{"formula": "BaSn2TeSe2", "sg": "P-3m1, #164", "xc": "r2SCAN+rVV10", "net spin moment [μB per atom]": 0.00}
{"formula": "CdGe2O5", "sg": "P-1, #2", "xc": "r²SCAN", "net spin moment [μB per atom]": 0.00}
{"formula": "Sr9Fe5WO21", "sg": "Cm, #8", "xc": "r2SCAN+U", "remark": "the magnetic order is undecided", "net spin moment [μB per atom]": 0.00}
{"formula": "YPtPb", "sg": "P-62m", "xc": "PBEsol", "net spin moment [μB per atom]": 0.00}